First-principles data

Within DFT-PBEsol, NbRu₃TaTi (No. 25) (biaxial ε∥ = -2.25%, (001) plane) (remark: doubtful) is found to have an elastic strain energy of 16.00 meV/atom.

AsGaIn₂Sb₂ (No. 156) was studied in PET-OMat-S (machine-learned potential), where its mean atomic volume equals 32.2 Å³ per atom.

MgO₆Zn₅ (No. 115) (-0.75% uniaxial strain parallel to [100]) was studied in PET-OMAD-S (machine-learned potential), where its elastic strain energy equals 0.247 meV/atom and its σ (uniaxial, tension positive) equals -0.883 GPa.

Within rev-vdW-DF2, PtSe₂TaTe₂ (No. 10) is found to have an E_f of -0.33 eV atom⁻¹.

NiAgIn (P3m1) was studied in DFT-r2SCAN, where its mean atomic volume equals 16.4 Å³ per atom.

Within DFT-PBE, LiLaPbP2 (Pmmm) (-2.25% biaxial strain in the (001) plane, other dimensions held) is found to have an average DOS within approximately ±0.2 eV of the Fermi level of 0.281 states/eV per atom and an average in-plane stress (σxx + σyy)/2 (tensile > 0) of -3.979 GPa.

Within rev-vdW-DF2, ordered SnS₀.₇₅SeTe₀.₂₅ (No. 156) (+3% uniaxial strain parallel to [0001]) is found to have an average DOS within approximately ±0.4 eV of the Fermi level of 0.193 states/eV per atom, an elastic strain energy of 1.612 meV/atom and a σ (uniaxial, tension positive) of 0.655 GPa.

Within GFN1-xTB (tight binding), ordered Ge₀.₆₂₅Si₀.₃₇₅ (No. 156) (+2.4% uniaxial strain parallel to [1-100]) is found to have a min. optical phonon freq. at Γ (imag. as negative) of 44.84 cm⁻¹.

BiCrO₅Ti (No. 12) was studied in PBE+U, where its E_f equals -2.36 eV atom⁻¹.

Within HSE06@PBE, alpha-germanium nitride (biaxial ε∥ = -0.5%, (0001) plane) is found to have a calculated min. direct gap of 4.145 eV.

hcp ruthenium (No. 194) was studied in DFT-PBE (remark: without LO-TO splitting), where its highest-frequency Γ mode without LO–TO splitting equals 252 cm⁻¹.

Co₂NiPd₃Si₃ (No. 6) was studied in SevenNet-l3i5 (machine-learned potential), where its min. optical phonon freq. at Γ (imag. as negative) equals 69.62 cm⁻¹.

Within DFT (LDA), antimony (No. 194) (remark: doubtful: it includes the strain energy of another functional's geometry) is found to have a ΔE (vs. R-3m phase) of 242.0 meV/atom.

Within PBE+D3(BJ), PtS₄Zr (No. 10) (+1.2% uniaxial strain parallel to [010]) is found to have a mean atomic volume of 19.8 Å³ per atom.

Within DFT-r2SCAN, BaO₆PbZr₂ (No. 123) (+2% strain along [100], no Poisson relaxation) is found to have an elastic strain energy of 5.049 meV/atom and a σ (uniaxial, tension positive) of 5.737 GPa.

CoLaS₃ (No. 160) (under 4.5 GPa pressure) was studied in DFT-PBE (remark: doubtful), where its average DOS within approximately ±0.4 eV of the Fermi level equals 0.663 states/eV per atom.